revTPSS gives Pd3InSn2 (P-6m2) (remark: doubtful: it includes the strain energy of another functional's geometry) an energy relative to the P6/mmm ordering with 60% unlike pairs of 48.61 meV/atom.
DFT (LDA) predicts that Ru3GaGe2 (P6_3/mmc) (remark: doubtful: it includes the strain energy of another functional's geometry) has an energy relative to the P6/mmm ordering with 60% unlike pairs of 85.88 meV/atom.